First-principles data

Within PBEsol, nitrogen impurity at the CSL Σ5 (210)[001] symmetric tilt boundary in fcc gold (one solute atom per 0.76 nm²) (remark: the same calculation in r2SCAN missed its lab check) is found to have an energy change on moving the solute from an interstitial site in bulk Au to the most stable segregation site of -0.73 eV.